[r²SCAN] IrSc3Si3 (Pnma), (101) facet: E_surf = 1.59 J m⁻²
[r²SCAN] Ba3Co8Rh2O17 (R-3m): E_form = -1.59 eV per atom
[r²SCAN] CuIr2Sc3 (P-3m1): total magnetic moment per atom = 0.00 μ_B/atom
[r²SCAN+rVV10] Hg8Cd3MnTe12 (P1), (010) surface: E_surf = 0.29 J m⁻²